Simulation summary

We ran optPBE-vdW on Si5CSn4 (R3m) (+1% biaxial strain in the (11-20) plane) and found that its density of states within about 0.2 eV of the Fermi level is 0.081 states/eV per atom.